Simulation summary

cuprite (cuprous oxide), magnesium dopant on a copper site neighboring a magnesium dopant on a copper site (Mg_Cu–Mg_Cu), charge +2, atom: Mg with 4 O at 2.00 to 2.03 Å, part of the defect by PBEsol ΔSCF on r2SCAN geometries (remark: such values missed their lab check, which had only other elements; the frozen core may make Mg's shifts 10 to 20% too large; less sure, as charge may have moved towards the hole) => Mg 2p core-level shift with respect to Mg_Cu in the +1 charge state 0.71 eV
c-boron nitride, hydrogen interstitial neighboring a magnesium dopant on a boron site (H_i–Mg_B), charge 0, atom: Mg with 4 N at 1.82 to 1.84 Å, part of the defect by HSE06 ΔSCF on r2SCAN geometries (remark: such values missed their lab check, which had only other elements; the frozen core may make Mg's shifts 10 to 20% too large) => Mg 2p core-level shift with respect to Mg_B in the -1 charge state 1.46 eV
monoclinic ZrO2 (P21/c), Mg on Zr's site next to Ti on Zr's site, charge -2, atom: Mg with 7 O at 2.08 to 2.53 Å, part of the defect by PBEsol ΔSCF on r2SCAN geometries (remark: such values missed their lab check, which had only other elements; the frozen core may make Mg's shifts 10 to 20% too large) => Mg 2p core-level shift with respect to Mg_Zr in the -2 charge state 0.15 eV
ordered Hf0.5Zr0.5O2 (Pc), yttrium dopant on a hafnium site neighboring a magnesium dopant on a hafnium site (Y_Hf–Mg_Hf), polar orthorhombic phase, Hf and Zr in alternate (001) planes, charge -1, atom: Mg with 7 O at 1.98 to 2.38 Å, part of the defect by r2SCAN ΔSCF (remark: such values missed their lab check, which had only other elements; the frozen core may make Mg's shifts 10 to 20% too large) => Mg 2p core-level shift with respect to Mg_Hf in the -2 charge state 0.07 eV, initial-state term of ΔEB(Mg 2p) (reference: Mg on the Hf site, defect charge -2) 0.10 eV, final-state component of the Mg 2p CLS (vs. Mg_Hf with q = -2) -0.03 eV
rocksalt magnesium oxide, platinum dopant on a magnesium site (Pt_Mg), charge +2, atom: Mg with 6 O at 2.05 to 2.14 Å, 3.0 Å from the defect by PBEsol ΔSCF on r2SCAN geometries (remark: such values missed their lab check, which had only other elements; the frozen core may make Mg's shifts 10 to 20% too large) => Mg 2p BE shift vs. pristine crystal 0.79 eV
zinc-blende GaP (F-43m), Mg on Ga's site next to a vacancy of P, charge +2, atom: Mg with 3 P at 2.41 Å, part of the defect by PBEsol ΔSCF on r2SCAN geometries (remark: such values missed their lab check, which had only other elements; one k-point can split like atoms by about 0.3 eV; the frozen core may make Mg's shifts 10 to 20% too large) => Mg 2p core-level shift with respect to Mg_Ga in the -1 charge state 1.60 eV
4H-silicon carbide (P6_3mc), magnesium dopant on a silicon site neighboring a chlorine dopant on a carbon site (Mg_Si–Cl_C), 4H polytype, charge +1, on the C site with 4 Si at 1.89 Å and the Si site with 4 C at 1.89 to 1.90 Å, atom: Mg with 3 C at 2.01 Å and 1 Cl at 2.33 Å, part of the defect by PBEsol ΔSCF on r2SCAN geometries (remark: such values missed their lab check, which had only other elements; the frozen core may make Mg's shifts 10 to 20% too large) => Mg 2p core-level shift with respect to Mg_Si in the -2 charge state 1.64 eV